Calculated properties

L12 TiCo3 [Pm-3m] by SOGGA -> N(E) within ~0.2 eV of E_F 1.324 states/eV per atom, mean Fermi velocity ⟨v_F⟩ 2.306 10⁵ m/s, near-E_F spin polarization -42.54 %, maximum atom-resolved spin moment 0.932 Bohr magnetons